Mg on Y's site in YAl3N4 (Cm) (an ordered alloy) was studied in r2SCAN with HSE06 band edges (remark: this method missed its lab check), where its q<sub>max</sub> (stable charge states) equals 1 e and its lowest stable charge state equals -1 e.
Within LDA on r2SCAN geometries, the single Shockley stacking fault (4,2) on (0001) in hexagonal SiC (P6<sub>3</sub>mc, No. 186) (p-type 6H, Zhdanov symbol counted toward the Si-face, p = 10×10²⁰ cm⁻³ free carriers) (remark: not checked against measurements) is found to have a fault energy per unit area of 2.5 mJ/m².
Within rev-vdW-DF2, the elementary step CH<sub>4</sub>* + * → CH<sub>3</sub>* + H* on Rh(211) is found to have a d(C–H) at the transition state for the bond being cleaved of 1.56 Å, a modulus of the imaginary harmonic frequency of the transition structure on a rigid slab of 772 cm⁻¹, a net atomic Bader charges summed over the adsorbate in the transition state of -0.05 e and a change in forward activation energy on including zero-point energy of -0.13 eV.
Within RPBE, trigonal SiO<sub>2</sub> (P3<sub>1</sub>21, No. 152) (α-quartz structure, uniaxial strain perpendicular to the (10-10) plane, in-plane lattice parameters fixed) is found to have a true tensile stress σ at ε = 1.2% of 1.10 GPa, a true tensile stress σ at ε = 2.1% of 2.15 GPa, a true tensile stress σ at ε = 2.6% of 2.73 GPa, a true tensile stress σ at ε = 3% of 3.41 GPa, a true tensile stress σ at ε = 3.4% of 4.18 GPa and a true tensile stress σ at ε = 3.8% of 4.91 GPa.
the gas-phase reaction Ru(EtCp)Me(CO)2 + SiH4 → Ru(EtCp)H(CO)2 + SiH3Me was studied in transition-state theory on PBE0-D3(BJ) (remark: not checked against measurements; oxidative addition wasn't searched), where its lg(k′/s⁻¹) at 200 °C and 100 Pa coreactant partial pressure, pseudo-first-order equals -20.2, its lg(k′/s⁻¹) at 300 °C and 100 Pa coreactant partial pressure, pseudo-first-order equals -16.3 and its lg(k′/s⁻¹) at 400 °C and 100 Pa coreactant partial pressure, pseudo-first-order equals -13.5.
An O atom (bonded to 2 In and 1 Ga; 3.17 Å from the defect) at interstitial H (charge +1; as a hydroxyl; nearest metals Ga at 2.5 Å, Ga at 2.5 Å, In at 2.7 Å, In at 2.7 Å and In at 3.0 Å) in a-InGaZnO<sub>4</sub> obtained at a quenching rate of 3 K ps⁻¹ was studied in r²SCAN (remark: not checked against measurements; a learned potential made the glass; without the cell's charged background, about 0.2 eV higher per unit of positive charge; with the core hole its sign may differ), where its O 1s binding energy shift in the initial-state approximation, relative to the O mean in the pristine film equals -0.67 eV and its initial-state oxygen 1s core-electron binding energy minus that of the same atom without the defect equals -0.03 eV.
the gas-phase dissociative ionization e⁻ + Y(OMe)3 → Y(OMe)2 + OCH3⁺ (rearranged) + 2 e⁻ was studied in PBE0-D3(BJ)//ωB97X-D3(BJ) (remark: not checked against measurements), where its 0 K thermochemical threshold energy equals 11.85 eV.
Within r2SCAN+rVV10, non-polar orthorhombic (Pbcn) Hf0.5Zr0.5O2 with Be on 3.12% of the cation sites and compensating vacancies on 1.56% of the O sites (stress-free, one quasi-random Zr16Hf15BeO63 cell) is found to have an effective coordination number of Be of 3.0, an average first-shell bond length of Be of 1.564 Å, an effective coordination number of Hf of 5.7, an average first-shell bond length of Hf of 2.077 Å, an effective coordination number of Zr of 5.7 and an average first-shell bond length of Zr of 2.092 Å.